Calculated properties

* InAsO3 [R3m]: r²SCAN lightest principal electron mass 0.45 m0, heaviest principal electron mass 0.62 m0, interband spacing to the next-higher band at the electron band edge 2.27 eV, minimum CB to CB+1 separation ΔE_min around the CBM 2.16 eV, magnitude of the exchange splitting of the conduction band edge 0.00 eV, smallest principal effective mass of holes 2.25 m0
* ordered ZnTe0.75S0.25 [Pmm2, orthorhombic]: r2SCAN+rVV10 lightest principal electron mass 0.16 m0, heaviest principal electron mass 0.17 m0, interband spacing to the next-higher band at the electron band edge 1.16 eV, minimum CB to CB+1 separation ΔE_min around the CBM 1.09 eV, magnitude of the exchange splitting of the conduction band edge 0.00 eV, smallest principal effective mass of holes 0.16 m0